HISS run on substitutional C at the Si site near the interface between SiO2 and the polar faces of 4H-SiC, 1.4 Å into the 4H-SiC from interface 2, the C face, (000-1), of 4H-SiC against SiO2 (remark: one site in one model; includes a wider rearrangement of the stack; the same calculation in HSE06 missed its lab check) finished: +2/0 trap level above the valence band edge of 4H-SiC = 0.81 eV